First-principles data

Compound, Symmetry, Case, Functional, "Theoretical E_opt (lowest bright exciton, QP gap from G0W0) [eV]"
CaClNSr, R3m, gap: G0W0, "the Bethe-Salpeter equation (on r2SCAN's bands, from G0W0's gap)", 3.24
CsF6Pa, R-3, gap: G0W0, "the Bethe-Salpeter equation (on r2SCAN's bands, from G0W0's gap)", 7.44
H2K2Pt, Fddd, gap: G0W0, "the Bethe-Salpeter equation (on r2SCAN's bands, from G0W0's gap)", 2.42
B2ClK3O10Si3, C2, gap: G0W0, "the Bethe-Salpeter equation (on r2SCAN's bands, from G0W0's gap)", 7.46
Al4BaO7, Pnma, -, "the Bethe-Salpeter equation (on r2SCAN's bands, from G0W0's gap)", 7.19
ordered Na0.5Li0.5O, P6_3/mmc, gap: G0W0, "the Bethe-Salpeter equation (on r2SCAN's bands, from G0W0's gap)", 3.60
Cs2In2O7Sb2, P-3m1, gap: G0W0, "the Bethe-Salpeter equation (on r2SCAN's bands, from G0W0's gap)", 3.95
P2O3S2, C2, gap: G0W0, "the Bethe-Salpeter equation (on r2SCAN's bands, from G0W0's gap)", 5.85